DFT results

formula, space group, method, ΔE_mix vs. Cmcm Cs2AuAs and Cmcm Cs2AuP [meV per atom], harmonic mean of the directional hole effective masses [m_e]
ordered Cs2AuAs0.5P0.5, Amm2, LDA, 0.062, 0.805